Simulation summary

clean Ru(0001) surface, Cl atom (bonded to 3 Ru of the surface; one of 3 alike) of reacted MoOCl4 (split into ClMoO (on Ru) and 3 × Cl (on Ru)), coverage 0.99 per nm² / r²SCAN+rVV10 (remark: other products may be lower) / distance from Cl to the nearest surface Ru atom 2.47 Å / maximum bond length r_max(Cl–Ru_surf) 2.48 Å / vertical distance above the highest heavy atom of the adsorbate-free surface 1.9 Å